Crystal & Symmetry & System & Method & Remark & Surface energy [J m-2] \\
\hline
K₂Pd₃Te₄ & Fmmm & (001) face, 13.5 Å thick film & DFT (PBEsol) & - & 0.1 \\
CrAl4 & I4/m & (100) surface, 9.7 Å film & DFT (PBEsol) & - & 1.8 \\
δ-Pd2Al3 & P-3m1 & (10-10) surface, 14.6 Å film & HSE06 hybrid DFT & doubtful: it includes the strain energy of another functional's geometry & 1.9 \\
CaAuInGa & Cmc2₁ & (110) face, 12.5 Å thick film & DFT-LDA & doubtful: it includes the strain energy of another functional's geometry & 1.2 \\
SrMnF₆ & R-3m & (11-20) face, 7.1 Å thick film & PBEsol+U & - & 0.3 \\
Au₃Cu & I4/mmm & (100) face, 5.9 Å thick film & EAM (force field) & - & 1.2 \\
NbAsO₅ & P4/n & (100) face, 13.2 Å thick film & HSE06 hybrid DFT & - & 1.1 \\
LaIrGe & P2₁3 & (001) face, 6.5 Å thick film & HSE06 hybrid DFT & doubtful: it includes the strain energy of another functional's geometry & 1.3 \\
Ta₃Mo₂Fe & P4/mmm & (110) face, 8.9 Å thick film & DFT-LDA & doubtful: it includes the strain energy of another functional's geometry & 3.2 \\
KInSe & Cmcm & (001) face, 13.0 Å thick film & MACE-MPA-0 (machine-learned potential) & - & 0.4 \\
In4GeS3 & Pmmn & (100) surface, 13.9 Å film & DFT (PBEsol) & - & 0.3 \\
TiNi2Cu & Pmmn & (100) surface, 8.3 Å film & EAM (force field) & - & 1.7 \\
Co₂Ag & P-3m1 & (10-10) face, 4.5 Å thick film & DFT (PBEsol) & - & 1.7 \\
Co₂Ga₂Ge & P-3m1 & (10-10) face, 13.7 Å thick film & r2SCAN meta-GGA & - & 1.9 \\
CaZn₃Ge₂ & C2/m & (100) face, 7.2 Å thick film & DFT (PBEsol) & - & 0.8 \\
Mg₂Rh₃In & P4/mmm & (110) face, 6.6 Å thick film & SCAN+rVV10 & doubtful: it includes the strain energy of another functional's geometry & 1.9 \\
Rb₂KAt₃ & P-3m1 & (11-20) face, 7.8 Å thick film & HSE06 hybrid DFT & - & 0.2 \\
LuNbO₄ & C2/m & (001) face, 13.5 Å thick film & DFT (PBEsol) & - & 1.1 \\
Cu₈Ge & I4/mmm & (100) face, 11.4 Å thick film & PET-OMat-S (machine-learned potential) & - & 1.6 \\
Sc₂SbTe & R3m & (11-20) face, 8.1 Å thick film & PET-OMat-S (machine-learned potential) & - & 0.7 \\
RbAlS₂ & Ama2 & (110) face, 7.8 Å thick film & SevenNet-0+D3(BJ) (machine-learned potential) & - & 0.6 \\
MnRh2Sb & I4/mmm & (100) surface, 4.1 Å film & r2SCAN meta-GGA & - & 1.5 \\
LaYNi₂Ge₄ & Amm2 & (110) face, 4.4 Å thick film & DFT (PBEsol) & - & 1.4 \\
Sc₆Rh₅Ge & Immm & (001) face, 6.8 Å thick film & DFT (PBEsol) & - & 1.7 \\
Bi2S3 & R-3c & (0001) surface, 12.4 Å film & HSE06 hybrid DFT & - & 0.3 \\
Co3PtNi3 & P63/m & (10-10) surface, 11.5 Å film & CHGNet 0.3.0 (machine-learned potential) & - & 1.7 \\
Fe₃Co₂Ni₃ & P4mm & (110) face, 8.6 Å thick film & HSE06 hybrid DFT & doubtful: it includes the strain energy of another functional's geometry & 1.6 \\
Tl2ZnF4 & I4/mmm & (001) surface, 6.9 Å film & r2SCAN meta-GGA & - & 0.1 \\
Sc₃Te₄ & C2/m & (001) face, 12.6 Å thick film & r2SCAN meta-GGA & - & 1.0 \\
Hf2Zn & I4/mmm & (100) surface, 6.4 Å film & r2SCAN+SOC & doubtful: it includes the strain energy of another functional's geometry & 2.2 \\
YPo & Fm-3m & (001) face, 9.4 Å thick film & TM & doubtful: it includes the strain energy of another functional's geometry & 0.4 \\
Y₄AlCl₅ & C2/m & (010) face, 7.5 Å thick film & DFT (PBEsol) & - & 0.7 \\